According to HSE06 ΔSCF on r2SCAN+rVV10 geometries, a surface Al atom (bonded to 3 O, and to Cl of the adsorbate; 0.3 Å above the adsorbate-free surface's top heavy atom) beside intact adsorbed MoOCl4 on bare α-Al2O3 (0001) substrate (coverage 0.73 per nm²) (remark: its lab check passed, but had no case like this; partly dissociated, with a bond stretched by over 18%; a bond of the surface opens) has an Al 2p3/2 binding energy shift relative to the substrate peak of 0.15 eV.